Calculated properties

| Compound | Symmetry | Case | Theory | Minimum principal value of the onsite force-constant tensor Φii of the bismuth atom [eV/Å²] | Bi self-force constant in the principal direction of intermediate stiffness [eV/Å²] | Maximum principal value of the onsite force-constant tensor Φii of the bismuth atom [eV/Å²] |
|---|---|---|---|---|---|---|
| C | Fd-3m | Bi on C's site, neutral, 1 unpaired electron | DFT (r2SCAN) | 52.4 | 54.6 | 54.6 |